Simulation summary

[HSE06] 4H-SiC in P63mc, N on C's site next to Si on C's site, 4H polytype, charge 0, spin 1/2, on the hexagonal site of C and the quasi-cubic site of C, about Cs symmetry, nucleus: N with 4 Si at 1.88 to 1.91 Å, part of the defect, 1.91 Å from the atom with the most spin (remark: this charge is never the stable one): principal ¹⁴N hyperfine value (smallest in size) = 86.0 MHz, principal ¹⁴N hyperfine value (middle in size) = 86.5 MHz, principal ¹⁴N hyperfine value (largest in size) = 88.7 MHz, core-polarization part of the isotropic ¹⁴N hyperfine coupling = 1.20 MHz
[HSE06] wurtzite AlN in P6_3mc, #186, sodium substituting for aluminum, charge -1, spin 1/2, about Cs symmetry, nucleus: N with 3 Al at 1.80 to 1.82 Å and 1 Na at 2.17 Å, 3.61 Å from the atom with the most spin, mean of 2 alike: principal ¹⁴N hyperfine value (smallest in size) = -0.43 MHz, principal ¹⁴N hyperfine value (middle in size) = -0.45 MHz, principal ¹⁴N hyperfine value (largest in size) = 3.36 MHz, core-polarization part of the isotropic ¹⁴N hyperfine coupling = -1.18 MHz
[HSE06] tetragonal GeO2, complex of aluminum substituting for germanium and nitrogen substituting for oxygen, charge +1, spin 1/2, about C1 symmetry, nucleus: N with 1 O at 1.42 Å, 1 Al at 1.89 Å and 1 Ge at 1.94 Å, part of the defect and with the most spin (remark: this charge is never the stable one): principal ¹⁴N hyperfine value (smallest in size) = -2.52 MHz, principal ¹⁴N hyperfine value (middle in size) = -4.12 MHz, principal ¹⁴N hyperfine value (largest in size) = 124 MHz, core-polarization part of the isotropic ¹⁴N hyperfine coupling = -42.6 MHz
[HSE06] wurtzite GaN in P6_3mc, #186, complex of lithium substituting for gallium and sulfur substituting for nitrogen, charge 0, spin 1/2, about Cs symmetry, nucleus: N with 3 Ga at 1.94 to 1.97 Å and 1 Li at 2.23 Å, with the most spin: principal ¹⁴N hyperfine value (smallest in size) = -8.22 MHz, principal ¹⁴N hyperfine value (middle in size) = -8.30 MHz, principal ¹⁴N hyperfine value (largest in size) = 101 MHz, core-polarization part of the isotropic ¹⁴N hyperfine coupling = -37.0 MHz
[HSE06] quartz (SiO2) in P3_221, #154, complex of hafnium substituting for silicon and nitrogen substituting for oxygen, charge +1, spin 1, about C1 symmetry, nucleus: N with 1 Si at 1.81 Å and 1 Hf at 2.33 Å, part of the defect and with the most spin: principal ¹⁴N hyperfine value (smallest in size) = -21.7 MHz, principal ¹⁴N hyperfine value (middle in size) = 44.5 MHz, principal ¹⁴N hyperfine value (largest in size) = 45.1 MHz, core-polarization part of the isotropic ¹⁴N hyperfine coupling = -44.1 MHz
[HSE06] hexagonal BN, complex of a boron-on-nitrogen antisite defect and magnesium substituting for boron, at the measured lattice, charge 0, spin 1/2, about C1 symmetry, nucleus: N with 3 B at 1.45 to 1.47 Å, 2.52 Å from the atom with the most spin: principal ¹⁴N hyperfine value (smallest in size) = -0.99 MHz, principal ¹⁴N hyperfine value (middle in size) = -1.25 MHz, principal ¹⁴N hyperfine value (largest in size) = 2.21 MHz, core-polarization part of the isotropic ¹⁴N hyperfine coupling = -0.93 MHz